An ordered monolayer of the phosphonic acid C7H9O3P (R-PO(OH)2 → RPO3H* + H*, R = benzyl, H* on a surface anion) on bare wurtzite ZnO(10-10) (packing density 2.39 molecules/nm², 2 per supercell) was studied in BEEF-vdW on rev-vdW-DF2 geometries (remark: not checked against measurements; protons moved, so the layer isn't quite the equation's product), where its SAM formation energy per molecule vs the unfunctionalized surface and gas-phase precursor (negative if exothermic) equals -3.35 eV. Tricarbonyl(trimethylenemethane)ruthenium adsorbed on a full inhibitor layer of butanethiol (bound by BuSH + OH* → C4H9S* + H2O; 3.0 per nm²) on hydroxylated monoclinic ZrO2(-111), with 4.5 bridging OH per nm² (1.33 nm² cell, gas at 10 Pa) was studied in transition-state theory on r2SCAN+rVV10 (remark: not checked against measurements; with estimated vibrations), where its log10 of the fractional coverage of physisorbed or chemisorbed intact molecules in equilibrium with the gas at 250 °C, not counting reactions equals -6.5.